Q: What does rev-vdW-DF2 give for a 2-atom Cu cluster on Si(111), with one H on each top Si atom (lowest form found, unreacted with the surface) (remark: the same calculation in r2SCAN+rVV10 missed its lab check; an atom lies within the surface; includes the cost of raising sunken adatoms to the surface; rests on an intact structure that is metastable against reacting with the surface)?
A: The binding energy per atom relative to isolated adatoms (positive = bound) is 0.13 eV and the E_detach (one atom to an isolated adatom) is 0.25 eV.

Task: estimate the RPBE result for a 5-atom Nb cluster on bare TiN(100) (lowest form found, unreacted with the surface) (remark: the same calculation in r2SCAN+rVV10 missed its lab check).
Answer: binding energy per atom relative to isolated adatoms (positive = bound) 1.97 eV, E_detach (one atom to an isolated adatom) 1.71 eV, formation energy per metal atom (reference: bulk metal) 1.58 eV, binding energy per atom relative to free atoms (positive = bound) 4.81 eV and E_frag (3 + 2 atoms, fragments adsorbed) 2.61 eV